Computed values

TiFeAl2 (112) surface (I4/mmm) by r²SCAN → electron work function 4.5 eV
Mg2CoRh5B2 (311) surface (P4/mbm) by r²SCAN → electron work function 4.4 eV
NaCo9Si4 (I4/mcm), (001) surface by r²SCAN → electron work function 3.8 eV
CaCo2N2 (10-11) surface (P-3m1) by r²SCAN → electron work function 3.7 eV
NdMn2Si2 (105) surface (I4/mmm) by r²SCAN → electron work function 3.6 eV
MgCrS2 (11-3) surface (C2/c) by r²SCAN → electron work function 3.9 eV
FeAl3Si2 (100) surface (Pbcn), ISPIN = 1 by r²SCAN → electron work function 4.6 eV
TaNb4Fe4Ge4 (100) surface (I4/m) by r²SCAN → electron work function 4.4 eV
BaB2C4 (100) surface (Ama2) by r²SCAN → electron work function 2.1 eV
ScNb2O6 (P21/c), (11-1) surface by r²SCAN → electron work function 4.4 eV
FeCo4Ga3 (001) surface (P4/mmm) by r²SCAN → electron work function 4.5 eV
Cu5AuSn2 (100) surface (Pmm2) by r²SCAN → electron work function 4.6 eV
PdPb2Se (0001) surface (R-3m) by r2SCAN+rVV10 → electron work function 4.9 eV
Nb2ReCoB3 (130) surface (Cmcm) by r²SCAN → electron work function 4.6 eV
YNb2O6 (201) surface (Pnma) by r²SCAN → electron work function 2.9 eV
Co2Rh (210) surface (Pnma) by GGA-PBEsol → electron work function 5.1 eV
LiLa2Rh4As3 (P-4m2), (111) surface by r²SCAN → electron work function 3.6 eV
InGaGeTe (001) surface (Pmma) by r2SCAN+rVV10 → electron work function 3.7 eV
Nb2W3Mo4 (10-11) surface (P-3m1) by r²SCAN → electron work function 3.8 eV
Mn3Co2 (R-3m), (11-20) surface by r²SCAN → electron work function 4.5 eV
MnZn2 (110) surface (Fd-3m) by r²SCAN → electron work function 4.3 eV
Zr6O2N (Pnnm), (112) surface by r²SCAN → electron work function 3.3 eV
CsAuSn2 (210) surface (Fd-3m) by r²SCAN → electron work function 2.6 eV
V8MoGe (112) surface (P2/m) by r²SCAN → electron work function 4.6 eV